The neutral Ca_Mg defect in CaMg2Cu2 (I4/mmm) (25 atoms per supercell, pure elements as reference) was studied in r2SCAN meta-GGA, where its defect formation energy equals 0.4 eV.